Compound & Theory & Remark & Result \\
\hline
amorphous hafnium niobium lanthanum silicon oxide (Nb/(Hf+Nb+La+Si) = 0.35, La/(Hf+Nb+La+Si) = 0.18, Si/(Hf+Nb+La+Si) = 0.05) & r²SCAN+rVV10 & a learned potential made the glass & material density 6.599 g/cm³; elastic modulus 98.5 GPa; average number of nearest neighbors per cation 6.14; bond length (mean) 2.130 Å; energy of formation -3.38 eV/atom \\
a-LaZrON (19.8 at.% La, 19.8 at.% Zr, 42.2 at.% O and 18.1 at.% N) & r²SCAN+rVV10 & a learned potential made the glass & material density 5.842 g/cm³; elastic modulus 99.9 GPa; average number of nearest neighbors per cation 6.06; bond length (mean) 2.330 Å; energy of formation -3.04 eV/atom \\
a-SiON (35.3 at.% Si, 53.1 at.% O and 11.7 at.% N) & r²SCAN+rVV10 & a learned potential made the glass & material density 2.419 g/cm³; elastic modulus 97.5 GPa; average number of nearest neighbors per cation 3.98; bond length (mean) 1.648 Å; energy of formation -2.54 eV/atom \\
amorphous As20Se60Te20 & r²SCAN+rVV10 & a learned potential made the glass & material density 4.729 g/cm³; elastic modulus 15.7 GPa; mean coordination 2.25; bond length (mean) 2.489 Å; energy of formation 0.0325 eV/atom \\
amorphous In54Ge26W20 oxide & r²SCAN+rVV10 & a learned potential made the glass & material density 6.271 g/cm³; elastic modulus 84.3 GPa; average number of nearest neighbors per cation 5.30; bond length (mean) 2.012 Å; energy of formation -1.90 eV/atom \\
amorphous lanthanum niobium silicon bismuth oxide (Nb/(La+Nb+Si+Bi) = 0.19, Si/(La+Nb+Si+Bi) = 0.17, Bi/(La+Nb+Si+Bi) = 0.14) & r²SCAN with HSE06's shift & a learned potential made the glass & computed optical band gap (Tauc) 4.14 eV; RI at 633 nm 2.042 \\
amorphous Fe57Co20B12Ta11 & DFT-r2SCAN & a learned potential made the glass & material density 9.306 g/cm³; mean coordination 12.3; bond length (mean) 2.547 Å; energy of formation 0.0407 eV/atom \\
amorphous Si72B28 oxynitride with 51% N & r²SCAN+rVV10 & a learned potential made the glass & material density 2.562 g/cm³; elastic modulus 135 GPa; average number of nearest neighbors per cation 3.66; bond length (mean) 1.632 Å; energy of formation -1.81 eV/atom \\